First-principles data

formula  symmetry  measured  theory  calculated energy band gap [eV]
magnesium chromate  No. 63  -  DD-r²SCANH  5.09
cadmium cyanamide  No. 166  -  HSEsol  3.60
lithium yttrium molybdate  No. 82  -  HSE  4.78
CaGeTe<sub>2</sub>  No. 6  -  DD-r²SCANH with spin-orbit coupling  1.17
WYB<sub>4</sub>  No. 55  -  r²SCAN  0.29
CoLi<sub>8</sub>O<sub>6</sub>  No. 185  -  r²SCAN+U  1.48
VZnBiO<sub>5</sub>  No. 14  -  HSE  4.24
MgIn2S4  Fd-3m  -  HSE  2.75
CrSI  No. 59  -  HSE  1.36
AlInAg<sub>2</sub>Se<sub>2</sub>S<sub>2</sub>  No. 5  -  HSE  1.96
ReCrBaO<sub>6</sub>  No. 149  -  r²SCAN  1.01
SnBeAg<sub>2</sub>S<sub>4</sub>  No. 121  -  G0W0 with spin-orbit coupling  1.60
Ag2MgSiSe3S  Cm  -  r²SCAN  1.36
SrBi2O6  P-31m  optical gap 1.93 eV (diffuse reflectance)  QSGW  4.33
RhAlNa<sub>2</sub>O<sub>4</sub>  No. 12  -  HSE  3.67
Zn<sub>3</sub>TeSe<sub>2</sub>  No. 44  -  HSE  1.99